crystal	system	functional	remark	added-H formation energy with H2 at 0 K as reference, no corrections [eV]
a shorted capacitor of polar (Pca21) Hf0.5Zr0.5O2 (001) between Mo(110) electrodes	8 cation planes thick, ordered alloy, bcc Mo strained to fit the film, abrupt single-domain model, polarization counted from cubic fluorite, polarized from bottom to top, with one added H atom between cation planes 4 and 5 from the bottom, one per 79 Å², neutral cell	LDA on r2SCAN+rVV10 geometries	not checked against measurements; includes a change in the film far from the defect	0.88
shorted FeCAP made of (001)-oriented Pca21 Hf0.5Zr0.5O2 and (111)-oriented, titanium-terminated TiN electrodes	8 cation planes thick, ordered alloy, rock-salt TiN strained to fit the film, abrupt single-domain model, polarization counted from cubic fluorite, polarized from bottom to top, with one added H atom between cation planes 5 and 6 from the bottom, one per 79 Å², neutral cell	RPBE on r2SCAN+rVV10 geometries	not checked against measurements; the film became distorted at an interface	0.25